- reaction Rh(C2H4)2(Cp)* → Rh(C2H4)(Cp)* + C2H4* on Rh(211) precovered with 1.7 (Cp) per nm², periodic surface cell of 1.78 square nanometres: rev-vdW-DF2 (remark: the layer rearranges into a higher form than its reference, and a lower one may exist; the search may have missed a lower arrangement of the layer) Rh-C distance in the transition state (breaking bond) 2.32 Å, magnitude of the transition state's imaginary frequency (rigid slab) 102 cm-1, net Bader charge on the adsorbate in the transition state -0.39 e, zero-point correction to the forward barrier -0.01 eV